Computed values

α-Al2O3 in R-3c, Zn on Al's site next to interstitial H, charge -1, spin 1/2, about C3 symmetry, nucleus: Al with 6 O at 1.85 to 1.98 Å, 3.68 Å from the atom with the most spin, mean of 3 alike
functional: hybrid DFT (HSE06)
remark: this charge is never the stable one; the isotropic part lacks core polarization
isotropic hyperfine parameter a for ²⁷Al: 5.41 MHz
axial part b of the aluminum-27 hyperfine interaction (A∥ = A_iso + 2b): 0.66 MHz

wurtzite AlN in P63mc, Si on Al's site next to Ti on Al's site, charge 0, spin 1, about C1 symmetry, nucleus: Al with 4 N at 1.83 to 1.91 Å, 3.14 Å from the atom with the most spin
functional: DD-PBE0 on HSE06 geometries
remark: the isotropic part lacks core polarization
isotropic hyperfine parameter a for ²⁷Al: 7.20 MHz
axial part b of the aluminum-27 hyperfine interaction (A∥ = A_iso + 2b): 0.65 MHz